PBEsol predicts that tetragonal Fe2InSi (P4/mmm) has a single-crystal elastic constant C44 of 91.68 GPa, a maximum site-projected spin moment of 0.756 μB, a Voigt-Reuss-Hill Poisson ratio ν_VRH of 0.273, a longitudinal sound velocity vl (polycrystalline) of 5.587 km/s, a transverse wave speed cT in a polycrystalline solid of 3.120 km/s and a Debye temperature derived from elastic moduli of 443.9 K.